DFT results

According to r2SCAN+rVV10, the neutral N vacancy in Pr<sub>2</sub>CoN<sub>3</sub> (praseodymium cobalt nitride) (Immm) (N-rich) has an energy of formation of 0.26 eV. According to r²SCAN, the neutral O vacancy in Sr<sub>2</sub>CaUO<sub>6</sub> (strontium calcium uranium oxide) (P2<sub>1</sub>/c) (O-rich) has an energy of formation of 5.16 eV. At the r²SCAN level, the neutral Cu vacancy in Na<sub>2</sub>Cu<sub>2</sub>ThTe<sub>4</sub> (sodium copper thorium telluride) (C2/m) (Cu-rich) shows an energy of formation of 0.22 eV. At the r²SCAN level, the neutral Al vacancy in Zr<sub>2</sub>AlN (zirconium aluminum nitride) (P6<sub>3</sub>/mmc) (Al-rich) shows an energy of formation of 3.09 eV. At the r²SCAN level, the neutral C vacancy in ScTaC<sub>2</sub> (scandium tantalum carbide) (R-3m) (C-rich) shows an energy of formation of 0.62 eV. According to r²SCAN, a neutral Zn vacancy in LiAu5Zn2 (Pbam) (Zn-rich) has an energy of formation of 0.88 eV. At the HSE06 level, the neutral O vacancy in SrSn<sub>3</sub>O<sub>4</sub> (strontium tin oxide) (P-62c) (O-rich) shows an energy of formation of 3.79 eV. At the r²SCAN level, the neutral Cu vacancy in CaCu<sub>3</sub>Se<sub>3</sub> (calcium copper selenide) (R-3) (Cu-rich) shows an energy of formation of 0.71 eV. At the r²SCAN level, the neutral Ga vacancy in ordered Ga<sub>0.5</sub>Al<sub>0.5</sub>N (Pna2<sub>1</sub>) (Ga-rich) shows an energy of formation of 7.54 eV. According to PBEsol, the neutral O vacancy in Bi<sub>2</sub>CuO<sub>4</sub> (bismuth copper oxide) (P4/ncc) (O-rich) has an energy of formation of 2.65 eV. At the r2SCAN+rVV10 level, a neutral S vacancy in BiInS (C2/m) (S-rich) shows an energy of formation of 2.57 eV. According to r2SCAN+rVV10, the neutral Zn vacancy in ZnAg<sub>2</sub>GeSeS<sub>3</sub> (Cm) (Zn-rich) has an energy of formation of 2.67 eV. According to r²SCAN, the neutral Sc vacancy in Sc-Pd compound ScPd (Pm-3m) (Sc-rich) has an energy of formation of 2.17 eV. According to r2SCAN+rVV10, the neutral Te vacancy in InGe<sub>2</sub>Te<sub>3</sub> (Immm) (Te-rich) has an energy of formation of 1.37 eV. According to r²SCAN, the neutral Cu vacancy in GaCuOS (P4/nmm) (Cu-rich) has an energy of formation of -0.37 eV. At the r2SCAN+rVV10 level, the neutral Te vacancy in In<sub>3</sub>AgAs<sub>2</sub>Te<sub>2</sub> (P-4m2) (Te-rich) shows an energy of formation of 2.12 eV.